{"formula": "InAl3C3", "sg": "P-6m2", "case": "+1.5% strain applied along the [1-100] axis", "xc": "DFT (PBEsol)", "⟨ε⊥⟩ [%]": -0.504}
{"formula": "MnFe6Pt", "sg": "P4/mmm", "case": "-1% uniaxial strain along [110]", "xc": "DFT (PBEsol)", "⟨ε⊥⟩ [%]": 0.345}
{"formula": "ZrGe2N4", "sg": "R3m", "case": "+1.5% strain applied along the [0001] axis", "xc": "DFT (PBEsol)", "⟨ε⊥⟩ [%]": -0.370}
{"formula": "MgZnO2", "sg": "P3m1", "case": "-2% strain applied along the [0001] axis", "xc": "DFT (PBE)", "⟨ε⊥⟩ [%]": 0.619}
{"formula": "ZrHfMo4N6", "sg": "P-3m1", "case": "-1% strain applied along the [0001] axis", "xc": "DFT (PBEsol)", "⟨ε⊥⟩ [%]": 0.277}
{"formula": "AuCu2", "sg": "P-3m1", "case": "-1% strain applied along the [0001] axis", "xc": "DFT-LDA", "⟨ε⊥⟩ [%]": 0.320}
{"formula": "TaNbCN", "sg": "P3m1", "case": "+1.5% uniaxial strain along [0001]", "xc": "DFT (PBEsol)", "⟨ε⊥⟩ [%]": -0.626}
{"formula": "Sn2Si5Ge", "sg": "P3m1", "case": "+0.5% strain applied along the [11-20] axis", "xc": "r2SCAN meta-GGA", "⟨ε⊥⟩ [%]": -0.102}
{"formula": "ScTiC2", "sg": "R-3m", "case": "-2% strain applied along the [0001] axis", "xc": "DFT (PBEsol)", "⟨ε⊥⟩ [%]": 0.624}
{"formula": "Sn3Si3C4Ge2", "sg": "P3m1", "case": "-4.5% uniaxial strain along [1-100]", "xc": "rev-vdW-DF2", "⟨ε⊥⟩ [%]": 0.882}
{"formula": "Ti3V2Ge3", "sg": "P63/mcm", "case": "-0.8% uniaxial strain along [0001]", "xc": "r2SCAN meta-GGA", "⟨ε⊥⟩ [%]": 0.085}
{"formula": "SnGe", "sg": "I-4m2", "case": "+1.2% strain applied along the [110] axis", "xc": "DFT (PBE)", "⟨ε⊥⟩ [%]": -0.302}
{"formula": "rutile TiO2", "case": "+1% strain applied along the [001] axis", "xc": "DFT (PBEsol)", "⟨ε⊥⟩ [%]": -0.344}